| Compound | Symmetry | Functional | Result |
|---|---|---|---|
| (001)-oriented AgInZrF₈ surface | P1̄, no. 2 | r²SCAN | ionization potential 7.6 eV |
| ordered Ga₀.₅Al₀.₅N | Pmc2₁, no. 26 | HSE | calculated band gap 4.4 eV |